Calculations on AgIn5Se8 in P-42m with r2SCAN+SOC (remark: The undoped crystal's own electrons and holes change the coefficient by 10 μV/K or more up to 10¹⁸ per cm³ at 600 K and up to 10¹⁹ at 900 K, and the second set's often at heavier doping and lower temperature too. Those values, of which some even have their sign reversed, hang on the gap, and on giving electrons and holes the same relaxation time. r2SCAN usually makes a gap too narrow. HSE06 gives these bands a gap of 1.19 eV) yield a undoped Seebeck coefficient with scattering by density of states (600 K) of -487 μV/K and a undoped Seebeck coefficient with scattering by density of states (900 K) of -308 μV/K.
Calculations on TmP5 in P21/m (at 300 K) with r2SCAN meta-GGA yield a lattice thermal conductivity within one 100 nm grain (a) of 3.2 W/(m K), a lattice thermal conductivity within one 100 nm grain (b) of 5.1 W/(m K) and a lattice thermal conductivity within one 100 nm grain (c) of 4.0 W/(m K).
Calculations on Sr₂CaS₃ in P3̄m1, trigonal (300 K) with r2SCAN+rVV10 yield a frequency below which heat is carried in 100 nm grains (50%) of 93 cm-1 and a frequency below which heat is carried in 100 nm grains (90%) of 187 cm-1.
Calculations on Lu₄Ir₇Ge₆ in Im3̄m, cubic with r2SCAN meta-GGA yield a plasma energy of 2.7 eV, a root mean square Fermi speed of 0.39 ×10⁶ m/s, a coupling weighted logarithmic mean phonon energy of 16 meV, a coupling weighted root mean square phonon energy of 18 meV, a lambda times mean square phonon energy of 76 meV² and a phonon energy below which half of lambda lies of 16 meV.
Calculations on conduction electrons in ordered Mg₀.₅Hg₀.₅Te in R3m, rhombohedral with r2SCAN+SOC (remark: The undoped crystal's own electrons and holes change the coefficient by 10 μV/K or more up to 10¹⁸ per cm³ at 900 K, and the second set's often at heavier doping and lower temperature too. Those values hang on the gap, and on giving electrons and holes the same relaxation time. r2SCAN usually makes a gap too narrow. HSE06 gives these bands a gap of 0.74 eV) yield a Seebeck coefficient at 900 K (doping 1e+18 per cm³) of -220 μV/K and a Seebeck coefficient at 900 K (doping 1e+19 per cm³) of -148 μV/K.
With r2SCAN meta-GGA, we obtain for Li₇NbO₆ in R3, rhombohedral (remark: signs depend on the cell's orientation) a Pockels coefficient (r22) of 1.06 pm/V, a Pockels coefficient (r33) of 0.78 pm/V, a Pockels coefficient (r51) of 0.42 pm/V, a Pockels coefficient (r41) of -0.23 pm/V, a Pockels coefficient (r11) of 0.04 pm/V and a Pockels coefficient (r13) of 0.02 pm/V.
With PBEsol+SOC, we obtain for HfCuSn in P6₃mc, hexagonal an electron phonon coupling lambda of 0.27, a three lowest branches share of lambda of 31 %, a superconducting temperature of 0.00 K, a superconducting temperature anisotropic of 0.00 K, a Sommerfeld coefficient with phonon enhancement of 3.0 mJ/(K² mol of formula units) and a states of both spins at Fermi level of 0.34 per eV per atom.
With r2SCAN+U, we obtain for Cr2UO6 in P-31m an energy of formation of -2.7 eV/atom.